Simulation summary

ScGa2AlO6 [R3], +3.6% shear strain between [11-20] and [1-100] | GLLB-SC | hole effective mass (harmonic mean over directions) 2.243 mₑ
Mg2HfSiO6 [R3] | DFT (PBE) (remark: doubtful) | hole effective mass (harmonic mean over directions) 3.008 mₑ